First-principles data

- non-crystalline InGaZnO4 with 6.9 surface OH groups per square nanometer, methoxo(methyl)bis(methylcyclopentadienyl)hafnium adsorbed, 1.16 nm² cell: rev-vdW-DF2//r²SCAN+rVV10 (remark: not checked against measurements; one patch of a glass that a learned potential made; the slab has a lower form) molecular ΔE_ads (negative for binding) -1.36 eV
- hydroxylated wurtzite ZnO(0001), with 5.6 bridging OH per nm², HfCl4 adsorbed on a full inhibitor layer of butanethiol (bound by BuSH + OH* → C4H9S* + H2O; 5.5 per nm²), 1.44 nm² cell: optB88-vdW//r²SCAN+rVV10 (remark: not checked against measurements; the polar slab has an unscreened field) molecular ΔE_ads (negative for binding) -0.45 eV
- bare TiN(100), Mo(CO)6 adsorbed on a full inhibitor layer of 2,2,6,6-tetramethyl-3,5-heptanedione (enol) (bound by Hthd → C11H19O2* + ½ H2; 1.7 per nm²), 1.78 nm² cell: rev-vdW-DF2//r²SCAN+rVV10 (remark: not checked against measurements; its electronic state is in doubt) molecular ΔE_ads (negative for binding) -0.40 eV
- clean Cu(111), tetrakis(dimethylamido)hafnium adsorbed on a full inhibitor layer of butyltrihydroxysilane (bound by Si(nBu)(OH)3 → SiC4H11O3* + ½ H2; 5.4 per nm²), less one molecule per cell,, 1.48 nm² cell: rev-vdW-DF2//r²SCAN+rVV10 (remark: not checked against measurements; the reference layer relaxed to a lower form) molecular ΔE_ads (negative for binding) -0.50 eV
- bare W2N(001) (tetragonal, β-Mo2N-type), MoCl5 adsorbed, 1.46 nm² cell: RPBE//r²SCAN+rVV10 (remark: not checked against measurements; its electronic state is in doubt; the slab has a lower form) molecular ΔE_ads (negative for binding) -5.16 eV
- wurtzite CoO(0001) with 5.7 bridging OH per nm² (a model of cobalt's native oxide), H2O adsorbed on a full inhibitor layer of 3-hexyne (bound by hexyne + H* → C6H11*; 2.8 per nm²), 1.40 nm² cell: r²SCAN+rVV10 (remark: this method missed its lab check on layers' densities and losses; includes a rearrangement of the surface) molecular ΔE_ads (negative for binding) -0.92 eV
- clean Mo(110), Mo(CO)6 adsorbed on a full inhibitor layer of N,N-dimethylaniline (bound by PhNMe2 → C8H10N* + ½ H2; 2.0 per nm²), less one molecule per cell,, 1.54 nm² cell: rev-vdW-DF2//r²SCAN+rVV10 (remark: not checked against measurements; the adsorbed molecule has taken so much charge that it has all but reacted) molecular ΔE_ads (negative for binding) -5.01 eV
- clean Pt(111), tetrakis(dimethylamido)hafnium adsorbed on a full inhibitor layer of butanal (bound by butanal → C4H7O* + ½ H2; 5.4 per nm²), 1.67 nm² cell: r²SCAN+rVV10 (remark: not checked against measurements; the reference layer relaxed to a lower form) molecular ΔE_ads (negative for binding) -0.63 eV